Simulation summary

According to HSE, Bi$_2$AsS$_2$ [No. 12] has a theoretical band gap of 0.68 eV.
At the HSE level, Ag$_5$Mn$_4$Ga$_5$CrTe$_{15}$ [No. 8] shows a theoretical band gap of 1.09 eV.
According to HSE, AcTaO$_4$ [No. 29] has a theoretical band gap of 4.98 eV.
According to HSE, Cs$_2$Al$_2$GeTeO$_9$ [No. 11] has a theoretical band gap of 4.67 eV.
According to r²SCAN+U, nickel(II) nitrate (Ni(NO$_3$)$_2$) [No. 205] has a theoretical band gap of 3.83 eV.
At the r²SCAN+U level, LiAlCr$_4$O$_8$ [No. 216] shows a theoretical band gap of 3.17 eV.
At the HSE level, thiospinel MnSc$_2$S$_4$ shows a theoretical band gap of 2.36 eV.
According to HSE, Ce$_3$Be$_3$Al$_2$O$_{12}$ [No. 230] has a theoretical band gap of 3.26 eV.